First-principles data

PBEsol run on NiPtCoFe3 (Amm2), (010)-oriented surface, 7.4 Å thick film finished: density of states within about 0.2 eV of the Fermi level = 1.107 states/eV per atom, spin polarisation near the Fermi level = -68.08 %, largest spin moment on one atom = 3.012 μB